Simulation summary

The reaction O-H* + Cu(dmap)2 → O-Cu(dmap)* + Hdmap (Cu(dmap)2 = bis(1-dimethylamino-2-propoxo)copper) on methyl-terminated amorphous SiO2 with residual OH (2.8 Si-CH3 and 1.4 OH per nm²), a model of SiOCH (1.45 nm² supercell) was studied in optB88-vdW//r2SCAN+rVV10 (remark: r2SCAN+rVV10 missed its lab check on barriers; one patch of a glass that a learned potential made; the slab may have a lower form), where its activation barrier (from the adsorbed state) equals 0.42 eV and its transition-state energy (relative to the separated reactants) equals -1.24 eV. The reaction O-H* + MoO2Cl2 → O-MoO2Cl* + HCl on GaN(0001) with θ(OH) = 0.75 and θ(H2O) = 0.25 per top-layer Ga atom (1.05 nm² supercell) was studied in optB88-vdW//r2SCAN+rVV10 (remark: r2SCAN+rVV10 missed its lab check on barriers; a lower path may exist; includes a rearrangement of the surface; other bonds change too; the polar slab has an unscreened field; the slab has a lower form), where its activation barrier (from the adsorbed state) equals 1.06 eV. Within ωB97M-V//r2SCAN+rVV10, the reaction Ru(acac)2(CO)2 → RuC12H14O6* (in which its C bonds to the surface's O; Ru(acac)2(CO)2 = bis(acetylacetonato)dicarbonylruthenium) on a-TiO2 slab with 4.1 surface OH per nm² (1.46 nm² supercell) (remark: r2SCAN+rVV10 missed its lab check on barriers; a lower, reacted state exists; one patch of a glass that a learned potential made) is found to have an activation barrier (from the adsorbed state) of 1.40 eV. The reaction MoCl5 → MoCl4* + Cl* at a full inhibitor layer of 3-hexyne (bound by hexyne + H* → C6H11*; 2.8 per nm²) on OH-covered wurtzite CoO(0001) (5.7 bridging OH/nm²) as a model for the native oxide on Co (1.40 nm² supercell) was studied in optB88-vdW//r2SCAN+rVV10 (remark: not checked against measurements; from a constrained structure, not a true saddle; its electronic state is in doubt; the adsorbed precursor is ionized, so this holds only at about one per cell; this method nearly closes the oxide's gap), where its activation barrier (from the adsorbed state) equals 1.54 eV. The reaction C4H12NOSi* + H2 → C4H13NOSi + H* at a full inhibitor layer of bis(dimethylamino)dimethylsilane (bound by SiMe2(NMe2)2 + H* → SiC4H12N* + C2H7N; 1.9 per nm²) on model ruthenium native oxide, disordered RuO2 on Ru(0001), OH density 3.8 per nm² (1.57 nm² supercell) was studied in r2SCAN+rVV10 (remark: this method missed its lab check on layers' densities and losses; one patch of a glass that a learned potential made; the reference surface relaxed to a lower form; the surface rearranged as it relaxed), where its activation barrier (from the adsorbed state) equals 0.27 eV, its transition-state energy (relative to the separated reactants) equals 0.21 eV, its reaction energy (from the separated reactants to the adsorbed products) equals -0.65 eV, its reaction energy (from the separated reactants to the separated products) equals 0.96 eV and its desorption energy of the gaseous product equals 1.61 eV. The reaction MoH2(C5H5)* + H2 → MoH3(C5H5)* + H* (with that H on an atom that held the fragment) on amorphous Si3N4 with 4.3 NH2 and 4.3 NH per nm², carrying the product of N-H* + MoCp2H2 → N-MoH2(C5H5)* + CpH (1.16 nm² supercell) was studied in r2SCAN+rVV10 (remark: not checked against measurements; includes a rearrangement of the surface; its edge-sharing tetrahedra may be unusually reactive; one patch of a glass that a learned potential made; the slab has a lower form), where its activation barrier (from the adsorbed state) equals 0.77 eV. The reaction Hf(NMe2)4 → Hf(NMe2)3* + NMe2* (Hf(NMe2)4 = tetrakis(dimethylamido)hafnium) at a full inhibitor layer of ethanol (bound by EtOH → C2H5O* + ½ H2; 7.8 per nm²), less one molecule per cell, on bare TaN(100), cubic phase, distorted (1.54 nm² supercell) was studied in r2SCAN+rVV10 (remark: not checked against measurements; a structure isn't fully relaxed; from a constrained structure, not a true saddle; its electronic state is in doubt; the ideal slab's distortion is peculiar to this cell; the inhibitors move aside, over an unknown barrier), where its activation barrier (from the adsorbed state) equals 3.81 eV. Within HSE06-D3(BJ)//r2SCAN+rVV10, the reaction O-H* + MoO2Cl2 → O-MoO2Cl* + HCl at a full inhibitor layer of pyridine (bound by pyridine → C5H4N* + H*; 2.0 per nm²) on amorphous MoO3 with 4.1 OH per nm² (a model of molybdenum's native oxide) (1.46 nm² cell) (remark: not checked against measurements; a structure isn't fully relaxed; from a constrained structure, not a true saddle; its electronic state is in doubt; one patch of a glass that a learned potential made) is found to have an activation barrier (from the adsorbed state) of 0.70 eV. Within optB88-vdW//r2SCAN+rVV10, the reaction O-H* + CoCp(CO)2 → O-Co(CO)2* + CpH (CoCp(CO)2 = dicarbonyl(cyclopentadienyl)cobalt) on a-HfO2 slab with 6.7 surface OH per nm² (1.19 nm² supercell) (remark: r2SCAN+rVV10 missed its lab check on barriers; one patch of a glass that a learned potential made; other bonds change too; the saddle may be that of another motion) is found to have an activation barrier (from the adsorbed state) of 1.79 eV and a transition-state energy (relative to the separated reactants) of 0.76 eV. Within r2SCAN+rVV10, the reaction O-H* + MoO2(acac)2 → O-MoO(OH)(acac)2* (MoO2(acac)2 = bis(acetylacetonato)dioxomolybdenum) on hydroxylated m-ZrO2(-111) surface (4.5 bridging OH/nm²) (1.33 nm² supercell) (remark: this method missed its lab check on barriers; crowded by its periodic images; includes a rearrangement of the surface) is found to have an activation barrier (from the adsorbed state) of 1.50 eV. The reaction 2 CH3SO3* → C2H6SO3* + SO3* at a full inhibitor layer of methanesulfonic acid (bound by MeSO3H → CH3SO3* + ½ H2; 5.6 per nm²) on TiN (100), bare (1.78 nm² supercell) was studied in rev-vdW-DF2//r2SCAN+rVV10 (remark: r2SCAN+rVV10 missed its lab check on layers' densities and losses), where its activation barrier equals 2.67 eV. Within rev-vdW-DF2//r2SCAN+rVV10, the reaction O-H* + RuO4 → O-RuO3(OH)* on Si0.5Ge0.5(100) whose mixed Si-Ge dimers bear OH on Si and H on Ge, on alternating sides of the row (1.22 nm² supercell) (remark: r2SCAN+rVV10 missed its lab check on barriers; a lower path may exist; a lower, reacted state exists; an electron probably moves on adsorption; one random arrangement of the alloy) is found to have an activation barrier (from the adsorbed state) of 0.48 eV.